First-principles data

PBEsol on rescaled r2SCAN geometries predicts that cleavage through a sheet of La on Rh sites in the (111) plane of Rh (Fm-3m) (4.0 La per nm² or 1 per 4 primitive cells of the plane, neutral cell, cut between atomic planes 2.19 Å apart) (remark: the same calculation in r2SCAN missed its lab check; may be of another magnetic state) has a change in relaxed work of separation per La atom (bulk-to-surface segregation energy, negative if embrittling) of -3.07 eV and a relative change in relaxed cleavage energy compared with the pristine crystal of -40.5 %.
r2SCAN meta-GGA predicts that Cu on Zn's site in zinc-blende ZnS (F-43m) (net spin 1 μB at charge 0 and 0 μB at charge -1) (remark: such values missed their lab check) has an E(q = 0, Req of q = -1) − E(q = 0, Req of q = 0) of 0.19 eV, a Huang–Rhys factor on the q = 0 potential energy surface, starting from the q = -1 structure of 8.2, an energy of the effective phonon mode at charge 0, 1D configuration coordinate for the 0/-1 transition of 17 meV, an E(q = -1, Req of q = 0) − E(q = -1, Req of q = -1) of 0.21 eV, a Huang–Rhys factor on the q = -1 potential energy surface, starting from the q = 0 structure of 8.7 and an energy of the effective phonon mode at charge -1, 1D configuration coordinate for the 0/-1 transition of 18 meV.
PBEsol on r2SCAN geometries predicts that vacancy-mediated K diffusion in TiC (#225) (on Ti's site, paired with a vacancy of Ti, rich limits set by the pure elements or spontaneous vacancies, ignoring other compounds) (remark: the same calculation in r2SCAN missed its lab check; an upper bound; a lower path may be missing; diffusion in real samples may be far faster) has a diffusion activation energy at the equilibrium vacancy concentration under Ti-rich conditions of 5.75 eV and a diffusion activation energy at the equilibrium vacancy concentration under C-rich conditions of 5.08 eV.
HSE06 ΔSCF on r2SCAN+rVV10 geometries gives a C atom (in C4H10Ga; bonded to 2 H, C and Ga; one of 2 alike) of reacted GaEt3 (split into C4H10Ga (on O) and C2H5CuO (with CuO from the slab, with no bond to the surface)) on bare Cu2O(111) (coverage 0.81 per nm²) (remark: not checked against measurements; another termination may be more stable; the surface is metastable, as it has a lower form; includes a rearrangement of the slab; other products may be lower) a C 1s binding energy shift referenced to C bonded to 2 H, C and Ga in gaseous triethylgallium of -0.68 eV.
HSE06 hybrid DFT predicts that the Mg-C pair (Mg_B–C_B) in zinc-blende BN (charge -1, spin 1/2, about C1 symmetry, nucleus: B with 4 N at 1.56 to 1.57 Å, 2.35 Å from the atom with the most spin) (remark: this charge is never the stable one; in a test radical the isotropic part was over 25% off the all-electron value) has an a_iso(¹¹B) of 17.5 MHz and an A_dip(¹¹B) (A∥ = A_iso + 2A_dip) of 1.18 MHz.
HISS predicts that hafnium on the indium site near the interface of a-HfO2 on a-In3GaZn2O8 (4.6 Å into the amorphous In3GaZn2O8 from interface 1, at a site bonded to 6 O) (remark: one site in one model; shallow levels aren't counted) has a stable defect charge from VBM to CBM of amorphous In3GaZn2O8 of 1 e.
HSE06 on r2SCAN+rVV10 geometries predicts that polar orthorhombic (Pca21) Hf0.5Zr0.5O2 with Zn on 3.12% of the cation sites and compensating vacancies on 1.56% of the O sites ((001) film at +2% biaxial strain, one quasi-random Zr16Hf15ZnO63 cell, uniform polarization reversal with oxygen crossing the cation planes, through Pbcm) has a calculated electronic band gap (at the transition state) of 4.66 eV.
r2SCAN+rVV10 gives the band of the bend of CH bonded to two C and Ru (mixed with the C-C stretch of CH bonded to two C and Ru; the 3rd highest in wavenumber of 5 such; 6 modes per cell) at the reacting site after the step RuCp2 → C10H9Ru* + H* (RuCp2 dissociates at a C-H bond of a ring) on Ru(0001), with a quarter layer of O in hcp hollows (2×2) (1.0 nm² cell) (remark: such values missed their lab check in r2SCAN+rVV10; the product may have lower forms) a mean harmonic wavenumber weighted by IR intensity of 1017 cm-1.